DFT results

Ba2ScSnO6 (space group P4/mmm) (P4/mmm order with 67% unlike pairs) was studied in HSE06, where its calculated bandgap equals 0.00 eV.
In experiments on PuAl2 (MgCu2 type, Fd-3m), the band gap is 0 eV (metallic, no gap). Within HISS, PuAl2 (space group Cmmm) is found to have a calculated bandgap of 0.00 eV.
Within PBE0, AuCd2AlTe4 (space group I-42m) (with the lattice vectors of AgCd2AlTe4) is found to have a calculated bandgap of 1.79 eV.
A two-dimensional crystal of ScAlCl6 (both in-plane lattice constants changed by +0.75%) was studied in PBEsol, where its calculated bandgap equals 3.83 eV.
Within r²SCAN, MoReS2Te2 (space group Imm2) ((001) plane strained biaxially by +1.6%, remaining dimensions unchanged) is found to have a calculated bandgap of 0.00 eV.
Cd6S4SeTe (space group P3m1) was studied in WC, where its calculated bandgap equals 0.00 eV.
Ge3S2Te4 (space group P3m1) (with the lattice vectors of Hf3S2Te4) was studied in HSE06+D3(BJ), where its calculated bandgap equals 0.00 eV.
Within HSE06+D3(BJ), C8H18N2O4 (space group C2/m) (4.5 GPa) is found to have a calculated bandgap of 6.57 eV.
CaNiCl4 (space group I4/mcm) was studied in HSE06 (remark: doubtful: two programs disagree under PBEsol), where its calculated bandgap equals 3.00 eV.
Hf2ZrSiC4 (space group P3m1) (P3m1 atomic arrangement with 40% mixed pairs) was studied in RS-DDH+SOC, where its calculated bandgap equals 1.56 eV.
MgCrIn4Se8 (space group R3m) was studied in HSE06, where its calculated bandgap equals 0.00 eV.
Within HSE06, Ba3GeS4 (space group P4/mmm) is found to have a calculated bandgap of 1.96 eV.